r2SCAN+D4 run on Y2GeCl2 (R-3m) finished: mean atomic volume = 26.7 Å³ per atom